DFT results

We ran DFT (r2SCAN) on monoclinic InLi₄O₂ (C2/m) and found that its cell volume per atom is 11.1 Å³/atom.

We ran DFT (r2SCAN) on trigonal CoNNa₂ (P3̄m1) and found that its B0 is 56 GPa.

When tetragonal InLaMgTe₄ (I4̄) is calculated with r²SCAN+rVV10, the magnetic moment per atom is 0.00 Bohr magnetons per atom.

When monoclinic GeSi₂Te₅ (Pc) is calculated with r²SCAN+rVV10, the magnetic moment per atom is 0.00 Bohr magnetons per atom.

We ran r²SCAN+D4 on rhombohedral As₂Sb₂Se₃ (R3̄m) and found that its B0 is 37 GPa.

When orthorhombic Ga₃O₆V (F222) is calculated with r²SCAN+U, the calculated band-gap energy is 1.50 eV.

When cubic Bi₃HfLa₃PbPt₄ (P4̄3m) is calculated with DFT (r2SCAN), the magnetic moment per atom is 0.00 Bohr magnetons per atom.

We ran r²SCAN+U on monoclinic B₂CoCuO₅ (P2₁/c) and found that its site magnetic moment (max.) is 2.55 Bohr magnetons and its magnetic energy difference ΔE = E_other − EFM (lowest-energy other order) is -15 meV per magnetic atom.

When NiSb3O6 (P-1) is calculated with r²SCAN+U+rVV10, the calculated band-gap energy is 1.87 eV.

When a (102) slab of orthorhombic Cs₃InLi₂Sn₃ (Pnma) is calculated with DFT (r2SCAN) (remark: may be polar), the γ_surf is 0.23 J/m^2.

We ran DFT (r2SCAN) on rhombohedral Ca₃LiO₆Ru (R3̄c) and found that its modulus of rigidity (G) is 64 GPa and its E-modulus is 161 GPa.

When rhombohedral Cr₂LuMo₅O₁₂ (R3) is calculated with r²SCAN+U, the site magnetic moment (max.) is 2.43 Bohr magnetons and the magnetic energy difference ΔE = E_other − EFM (lowest-energy other order) is -155 meV per magnetic atom.